Computed values

With DD-PBE0 on HSE06 geometries, we obtain for Ga on the Al site neighboring Si on the Al site (Ga_Al–Si_Al) in alpha-aluminum(III) oxide (space group #167) (charge 0, spin 1/2, about C3 symmetry, nucleus: O with 4 Al at 1.82 to 2.02 Å, 4.17 Å from the atom with the most spin, mean of 3 alike) (remark: this charge is never the stable one) a ¹⁷O hyperfine coupling (A_xx + A_yy + A_zz)/3 of -8.24 MHz, a ¹⁷O dipolar hyperfine coupling T (A∥ = a_iso + 2T) of -0.68 MHz and a net unpaired spin inside the atomic Voronoi polyhedron of 0.005 electrons. Calculations on Ta on Hf's site next to interstitial H in monoclinic HfO2 (space group P21/c) (charge +1, spin 1/2, about C1 symmetry, nucleus: O with 1 Ta at 2.09 Å and 3 Hf at 2.15 to 2.26 Å, 2.09 Å from the atom with the most spin) with DD-PBE0 on HSE06 geometries (remark: this charge is never the stable one) yield a ¹⁷O hyperfine coupling (A_xx + A_yy + A_zz)/3 of -0.44 MHz, a ¹⁷O dipolar hyperfine coupling T (A∥ = a_iso + 2T) of -7.25 MHz, a ¹⁷O NQCC of -1.26 MHz and a net unpaired spin inside the atomic Voronoi polyhedron of 0.061 electrons. Calculations on W on the Hf site neighboring the O vacancy (W_Hf–V_O) in hafnium zirconate (space group #7) (polar orthorhombic phase, Hf and Zr in alternate (001) planes, charge +1, spin 1/2, on the O site with 2 Hf and 2 Zr at a mean 2.19 Å, about C1 symmetry, nucleus: O with 1 W at 2.14 Å, 2 Zr at 2.16 to 2.23 Å, 1 Hf at 2.17 Å and 1 O at 2.45 Å, 2.14 Å from the atom with the most spin) with HSE yield a ¹⁷O hyperfine coupling (A_xx + A_yy + A_zz)/3 of 2.92 MHz, a ¹⁷O dipolar hyperfine coupling T (A∥ = a_iso + 2T) of -3.26 MHz, a ¹⁷O NQCC of -3.30 MHz, a η_EFG of 0.26, a net unpaired spin inside the atomic Voronoi polyhedron of 0.031 electrons and a p-orbital spin population in the atom's PAW sphere of 0.003 electrons. Calculations on Hf on Zr's site next to Si on Zr's site in monoclinic ZrO2 (space group P21/c) (charge -1, spin 1/2, about C1 symmetry, nucleus: O with 1 Si at 1.69 Å and 2 Zr at 2.15 Å, 1.69 Å from the atom with the most spin) with DD-PBE0 on HSE06 geometries yield a ¹⁷O hyperfine coupling (A_xx + A_yy + A_zz)/3 of -30.6 MHz, a ¹⁷O dipolar hyperfine coupling T (A∥ = a_iso + 2T) of -8.12 MHz, a ¹⁷O NQCC of 2.39 MHz and a net unpaired spin inside the atomic Voronoi polyhedron of 0.048 electrons. With DD-PBE0 on HSE06 geometries, we obtain for Ir on the Sn site (Ir_Sn) in rutile tin(IV) oxide (space group #136) (charge +1, spin 1, about D2h symmetry, nucleus: O with 1 Ir at 1.94 Å and 2 Sn at 2.15 Å, 1.94 Å from the atom with the most spin, mean of 2 alike) a ¹⁷O hyperfine coupling (A_xx + A_yy + A_zz)/3 of -4.89 MHz, a ¹⁷O dipolar hyperfine coupling T (A∥ = a_iso + 2T) of -8.42 MHz, a ¹⁷O NQCC of 5.97 MHz and a net unpaired spin inside the atomic Voronoi polyhedron of 0.151 electrons. With PBEsol on HSE06 geometries, we obtain for F on the O site neighboring F on the O site (F_O–F_O) in tetragonal zirconium(IV) silicate (space group #141) (charge +1, spin 1/2, about C2 symmetry, nucleus: O with 1 Si at 1.63 Å and 2 Zr at 2.14 to 2.25 Å, 4.28 Å from the atom with the most spin, mean of 2 alike) (remark: this charge is never the stable one) a ¹⁷O hyperfine coupling (A_xx + A_yy + A_zz)/3 of -1.63 MHz, a ¹⁷O dipolar hyperfine coupling T (A∥ = a_iso + 2T) of -0.09 MHz, a ¹⁷O NQCC of -2.48 MHz and a net unpaired spin inside the atomic Voronoi polyhedron of 0.001 electrons. Calculations on Tc on Mg's site in MgO (space group Fm-3m) (charge +1, spin 1, about D4h symmetry, nucleus: O with 1 Tc at 2.05 Å and 5 Mg at 2.14 to 2.19 Å, 2.05 Å from the atom with the most spin, mean of 2 alike) with DD-PBE0 on HSE06 geometries yield a ¹⁷O hyperfine coupling (A_xx + A_yy + A_zz)/3 of -2.47 MHz, a ¹⁷O dipolar hyperfine coupling T (A∥ = a_iso + 2T) of 4.11 MHz, a ¹⁷O NQCC of -2.34 MHz and a net unpaired spin inside the atomic Voronoi polyhedron of 0.098 electrons. With PBEsol on HSE06 geometries, we obtain for N on the O site neighboring a Si-on-Hf antisite (N_O–Si_Hf) in tetragonal hafnium(IV) silicate (space group #141) (charge 0, spin 1/2, about Cs symmetry, nucleus: O with 2 Si at 1.66 to 1.80 Å and 1 Hf at 2.48 Å, 2.64 Å from the atom with the most spin, mean of 2 alike) a ¹⁷O hyperfine coupling (A_xx + A_yy + A_zz)/3 of -5.55 MHz, a ¹⁷O dipolar hyperfine coupling T (A∥ = a_iso + 2T) of -4.48 MHz, a ¹⁷O NQCC of -5.44 MHz and a net unpaired spin inside the atomic Voronoi polyhedron of 0.026 electrons. Calculations on Sc on the Y site (Sc_Y) in C-type yttrium sesquioxide (charge +1, spin 1/2, on the Y site with 6 O at a mean 2.28 Å, about C1 symmetry, nucleus: O with 4 Y at 2.22 to 2.40 Å, 2.88 Å from the atom with the most spin) with r²SCAN on HSE06 geometries (remark: in a test radical the isotropic part was over 25% off the all-electron value) yield a ¹⁷O hyperfine coupling (A_xx + A_yy + A_zz)/3 of -18.4 MHz and a ¹⁷O dipolar hyperfine coupling T (A∥ = a_iso + 2T) of -19.2 MHz. Calculations on Co on the Ge site (Co_Ge) in argutite (germanium(IV) oxide) (charge 0, spin 1/2, about D2h symmetry, nucleus: O with 3 Ge at 1.87 to 1.94 Å, 4.3 Å from the atom with the most spin, mean of 2 alike) with HSE yield a ¹⁷O hyperfine coupling (A_xx + A_yy + A_zz)/3 of 0.46 MHz, a ¹⁷O dipolar hyperfine coupling T (A∥ = a_iso + 2T) of 0.76 MHz, a ¹⁷O NQCC of 8.26 MHz, a η_EFG of 0.14, a net unpaired spin inside the atomic Voronoi polyhedron of -0.004 electrons and a p-orbital spin population in the atom's PAW sphere of -0.004 electrons. With r²SCAN on HSE06 geometries, we obtain for Fe on the Ga site neighboring Zr on the Ga site (Fe_Ga–Zr_Ga) in monoclinic gallium sesquioxide (charge +1, spin 5/2, on the Ga site with 6 O at a mean 2.00 Å and the Ga site with 6 O at a mean 2.00 Å, about C1 symmetry, nucleus: O with 3 Ga at 1.87 to 2.10 Å and 1 Fe at 2.05 Å, 2.05 Å from the atom with the most spin) (remark: in a test radical the isotropic part was over 25% off the all-electron value) a ¹⁷O hyperfine coupling (A_xx + A_yy + A_zz)/3 of -11.4 MHz and a ¹⁷O dipolar hyperfine coupling T (A∥ = a_iso + 2T) of -3.09 MHz. Calculations on Mn on the Ti site (Mn_Ti) in anatase (titanium(IV) oxide) (charge +1, spin 2, about Cs symmetry, nucleus: O with 1 Mn at 1.90 Å and 2 Ti at 1.94 to 1.99 Å, 1.9 Å from the atom with the most spin) with PBEsol on HSE06 geometries (remark: a lower, rearranged state exists; a state with opposed spins is lower; the ground state is unsure; not a gapped ground state in this method) yield a ¹⁷O hyperfine coupling (A_xx + A_yy + A_zz)/3 of 0.19 MHz, a ¹⁷O dipolar hyperfine coupling T (A∥ = a_iso + 2T) of -2.69 MHz, a ¹⁷O NQCC of 2.15 MHz and a net unpaired spin inside the atomic Voronoi polyhedron of 0.044 electrons.